1. layered hexagonal (held flat) AlN with Ca on 16.7% of the cation sites and Si on 16.7% of the cation sites, clamped to the wurtzite phase's (0001) plane at +3% biaxial strain, one quasi-random Al32Ca8Si8N48 cell: HSE06 on r2SCAN+rVV10 geometries (remark: not checked against measurements) ΔE vs. wurtzite film 313.9 meV per formula unit